{"compound": "zinc-blende GaAs", "space_group": "F-43m, cubic", "system": "Te on the As site adjacent to C on the As site, charge-state-specific ground-state geometry", "method": "DD-r²SCAN", "lowest eigenvalue of the elastic dipole tensor in charge state 0 (positive for lattice expansion) [eV]": -7.3, "middle principal value of the elastic dipole tensor Pij at q = 0 (positive = expands the crystal) [eV]": -7.3, "largest eigenvalue of the defect force-dipole tensor at charge 0 (positive when the defect expands the lattice) [eV]": -5.9}
{"compound": "reaction Ir(EtCp)(chd)* → Ir(cyclo[CH2CHCHCHCHCH])(EtCp)* + H* on Ir(111) precovered with 5.6 NH per nm²", "system": "1.61 nm² cell, chd: 1,3-cyclohexadiene", "method": "rev-vdW-DF2", "remark": "this method missed its lab check on clean surfaces' barriers; counts from the reactant's rearranged layer; the search may have missed a lower arrangement of the layer; it binds differently on the clean surface", "change in apparent activation energy relative to the clean surface, both measured from the gas phase [eV]": 1.07}
{"compound": "ZB InAs", "system": "Cr on the In site, charge state +1, 2 unpaired electrons, free-carrier scattering neglected", "method": "r²SCAN + T-matrix and Boltzmann transport", "remark": "this method missed its lab check on dopants that give free carriers; the defect's scattering is probably a little low; leaves out scattering by the defect's spin or reorientation; the host's gap nearly or wholly closes in this functional", "lattice thermal conductivity κL (300 K, 1e17 defects/cm³) [W/(m K)]": 24.2, "lattice thermal conductivity at 300 K for a defect concentration of 1 × 10¹⁸ cm⁻³ [W/(m K)]": 24.0, "lattice thermal conductivity at 300 K for a defect concentration of 1 × 10¹⁹ cm⁻³ [W/(m K)]": 22.7, "κL at 300 K with 1 × 10²⁰ defects/cm³ [W/(m K)]": 16.2, "phonon heat conductivity for 1 × 10²¹ defects per cubic centimeter at 300 K [W/(m K)]": 7.37}
{"compound": "alpha-Al2O3", "system": "Mg on the Al site adjacent to C on the Al site, charge +1, spin 1/2, about C1 symmetry, nucleus: Al with 6 O at 1.82 to 1.99 Å, 1.82 Å from the atom with the most spin", "method": "r²SCAN on HSE06 geometries", "²⁷Al nuclear quadrupole coupling constant (NQCC) [MHz]": -3.82, "net spin within the atom's Voronoi cell [electrons]": -0.007}
{"compound": "MoO2Br2 adsorbed on Si-precovered Mo(321) with 5.4 Si atoms per nm²", "system": "surface cell area 1.11 nm²", "method": "rev-vdW-DF2", "remark": "it may split as it lands", "longest molybdenum-oxygen bond length in the adsorbate [Å]": 2.16}
{"compound": "beta-Si3N4", "space_group": "P63/m, hexagonal", "system": "interstitial H atom adjacent to Al on the Si site, total spin moment of 1 μB in the -1 charge state and 0 μB in the -2 charge state", "method": "HISS", "remark": "one charge is never the lowest (negative U); it has rearranged away from the named sites; the pair isn't bound at some charges; one vibration describes it poorly; such barriers missed their lab check, and real ones can be far lower", "classical electron capture barrier at charge -1 from the configuration coordinate diagram [eV]": 0.83, "Marcus barrier for conduction-band electron capture by the -1 charge state [eV]": 0.07, "classical barrier for hole capture at charge state -2 (configuration-coordinate diagram) [eV]": 0.96, "activation barrier for capture of a hole at charge -2, Marcus model [eV]": 0.36}
{"compound": "HfZrO4", "space_group": "Pc", "system": "W on Hf's site next to interstitial H, net spin 2 μB at charge -1 and 1 μB at charge -2, in a metastable form at charge -2", "method": "HSE06 + one-dimensional multiphonon theory", "remark": "such values missed their lab check badly, and real capture can be far faster", "direct NMP electron capture cross section, 300 K, charge state -1 [cm²]": 1.9e-16, "direct NMP electron capture cross section, 150 K, charge state -1 [cm²]": 5.8e-17, "direct NMP electron capture cross section, 450 K, charge state -1 [cm²]": 3e-16, "Cn (300 K, direct multiphonon capture, defect charge q = -1 before capture) [cm³/s]": 1.6e-09, "apparent activation energy for thermally activated electron capture, from σn(T) near 300 K, capture at charge -1 [eV]": 0.03}
{"compound": "adsorbate-free RuAl(110)", "system": "ordered monolayer of the sulfonic acid C18H38O3S (R-SO3H → RSO3* + ½ H2, R = octadecyl), 3.99 molecules/nm², 1 per cell", "method": "r²SCAN+rVV10 on rev-vdW-DF2 geometries", "remark": "not checked against measurements; r2SCAN+rVV10's magnetism here may be an artefact", "ΔE_rxn per molecule (vs uncoated surface + gas, negative if favourable) [eV]": -3.22, "work function of the surface without the monolayer [eV]": 4.81}